DFT results

1. TiBr2 (Fm-3m): PBEsol maximum atom-resolved spin moment 1.621 Bohr magnetons
2. L12 Ni₃Ge, keeping the Ni₃Si lattice: WC maximum atom-resolved spin moment 0.000 Bohr magnetons
3. NbFe2Al (Fm-3m), on the lattice of NbRu2Al: PBEsol maximum atom-resolved spin moment 0.000 Bohr magnetons
4. perovskite KVF3 (Pm-3m): PBEsol+U (remark: not the ground state) maximum atom-resolved spin moment 2.709 Bohr magnetons
5. cubic FeVSb, keeping the NbFeSb lattice: WC maximum atom-resolved spin moment 0.000 Bohr magnetons
6. CuTi (P4/mmm, #123), keeping the TiAl lattice: PBEsol (remark: doubtful) maximum atom-resolved spin moment 0.227 Bohr magnetons
7. TiPd (P4/mmm, #123), keeping the PdCd lattice: LDA (remark: doubtful) maximum atom-resolved spin moment 0.000 Bohr magnetons
8. Al₄Ni₃Co (Im3̄m, #229): revTPSS (remark: doubtful) maximum atom-resolved spin moment 0.838 Bohr magnetons